Simulation summary

hexagonal TiBaSi₃O₉ (P6̄c2) by r²SCAN => barium 5p occupation number per atom 5.9, barium 5p band centre (filled states only, valence band top at zero) -10.46 eV, titanium 3d occupation number per atom 1.9, titanium 3d band centre (filled states only, valence band top at zero) -3.42 eV, silicon 3p occupation number per atom 0.9, silicon 3p band centre (filled states only, valence band top at zero) -4.49 eV
rhombohedral Rb₃TeO₃F₃ (R3) by r2SCAN + spin-orbit coupling => spin splitting of the valence band 0.00 meV, spin splitting of the conduction band 0.00 meV
C2H5N11O2 (P-1) by r2SCAN+rVV10 => electron effective mass at 3° from the c axis 9.3 m_0, effective electron mass at 10° to the a direction 34 m_0
trigonal Ga₆Hf₁₀N (P3̄1m) by r²SCAN => resistivity–mean free path product along the worst axis 26.6 ×10⁻¹⁶ Ω m²
Co3NiSb12 (R-3) by r²SCAN => E_f -0.1 eV atom⁻¹
orthorhombic V₂TaTi₂B₆ (Cmmm) by r²SCAN => lightness (L*) 76, a* (CIELAB colour) 0.00, CIE b* 3, C* (CIELAB color) 3
Rb3KAg2Sb2 (Pm) by r2SCAN+rVV10 => hole mass mh at 10 degrees from [101] 2.5 m_0, hole effective mass along [010] 2.7 m_0, hole mass mh at 12 degrees from [101̄] 5.2 m_0
orthorhombic CuAg₃Se₂ (Ibam) by r²SCAN => E_f -0.1 eV atom⁻¹